A (10-10) slab of LaScNi2Ga2 [#164] (3.7 Å thick) was studied in r2SCAN+rVV10, where its surface energy equals 1.84 J/m2.